{"formula": "aqueous [MoO2(C6H5O3)(OH)(H2O)]", "case": "distorted octahedral, singlet, ligand bound by 1 carbonyl O and 1 phenolic O; ligand, in any protonation state: maltolate", "xc": "B3LYP-D4/C-PCM with no outer waters", "bond length from Mo to the ligand's phenolic O [Å]": 2.014, "bond length from Mo to the ligand's carbonyl O [Å]": 2.235, "r(Mo-oxo) [angstrom]": 1.709, "Mo–O(hydroxide) bond distance [angstrom]": 1.909, "Mo–OH2 bond length [angstrom]": 2.453}